CAM-B3LYP predicts that Mg₇Se₂Te₅ (space group R3m) (+5.4% shear strain between [11-20] and [0001]) (remark: doubtful: the k-mesh, or the interpolation on it, may be too coarse) has a calculated band-gap energy of 7.67 eV. r²SCAN-L gives HfIr (space group P4/mmm) a calculated band-gap energy of 0.00 eV.